Computed values

## Cs₃Sb₂Br₉ (caesium antimony bromide) [P-3m1, No. 164]
DFT-PBE results
energy of formation: -1.21 eV/atom

## B2 ScCu
PET-OMATPES (a learned potential that was trained on r²SCAN), at its own relaxed structure and not DFT's results
energy of formation: -0.27 eV/atom